Calculated properties

* Bi2WO6 (BWO) [C2/m], -4.5% uniaxial strain along [010], other dimensions held: PET-OMat-S+D3(BJ) (machine-learned potential) energy relative to the unstrained cell 34.81 meV/atom, uniaxial stress, positive in tension -17.86 GPa
* vacancy-ordered double perovskite cesium hexabromotellurate, +0.75% uniaxial strain along [001]: PET-MAD-S 1.6 (machine-learned potential) energy relative to the unstrained cell 0.051 meV/atom, uniaxial stress, positive in tension 0.076 GPa